Computed values

r²SCAN+SOC run on tetragonal HfTaN (P4/nmm) finished: density of states N(E) averaged over approximately EF ± 0.4 eV = 0.431 states/eV per atom
PBEsol run on orthorhombic Zr2TaSn (Cmcm) finished: Debye temperature from elastic constants = 262.9 K
PBEsol run on tetragonal NiAu3 (P4/mmm), (001) biaxial strain, ε = -4.5% finished: lowest ω_opt(Γ) (< 0 if imaginary) = 55.75 cm⁻¹
r2SCAN run on AlB2-type zirconium diboride (P6/mmm) finished: ρ0 × λ (∥ c) = 24.41 10⁻¹⁶ Ω m²
OFR2 run on tetragonal MgY2Cu (P4/mmm) finished: cell volume per atom = 23.7 Å^3/atom
PBEsol run on monoclinic Ag3As11 (Cm) (remark: doubtful: the gap is so narrow that the bands may be inverted) finished: electron band mass = 0.19 m_0
HLE16 run on tetragonal K2SrSnS4 (I-42m), (001) biaxial strain, ε = -3% finished: average high-frequency dielectric constant = 3.776, static refractive index n(0) averaged over directions = 1.943, birefringence Δn (ne − no) = 0.099
GAM run on monoclinic Sr2HfPtO6 (C2/m), (001) biaxial strain, ε = +1.5% finished: average high-frequency dielectric constant = 5.567, static refractive index n(0) averaged over directions = 2.359